Computed values

When the reaction Ru(CH₂CHCH₂)* + O* → Ru(CH₂CCH₂)* + OH* on the Ru(0001) surface is calculated with r²SCAN+rVV10//rev-vdW-DF2 (remark: the same calculation in rev-vdW-DF2 missed its lab check), the activation energy relative to the separately adsorbed reactants is 1.95 eV. When the elementary step *RhCl(PF₃)₂ + *BH₂ → *Rh(PF₃)₂ + *BH₂Cl on the Rh(211) surface is calculated with RPBE//rev-vdW-DF2 (remark: a bond is so stretched that an adsorbate may be little more than its pieces; the barrier may be far too high, as the path may not begin at the reactant's lowest pose; the path may not begin at the reactant's pose; only an estimate, as no saddle converged; further bonds break past the saddle), the activation energy relative to the separately adsorbed reactants is 0.76 eV. When the elementary step *MoBr₄ + *AlH₂ → *AlH₂Br + *MoBr₃ on the Mo(110) surface is calculated with r²SCAN+rVV10//rev-vdW-DF2 (remark: the same calculation in rev-vdW-DF2 missed its lab check; the barrier may be far too high, as the path may not begin at the reactant's lowest pose; only an estimate, as no saddle converged; a reactant or product has no intact minimum), the activation energy relative to the separately adsorbed reactants is 0.38 eV. We ran RPBE//rev-vdW-DF2 on the reaction Zn(C2H5)* + H* → Zn* + C2H6* on Ir(111) and found that its activation energy relative to the separately adsorbed reactants is 1.22 eV.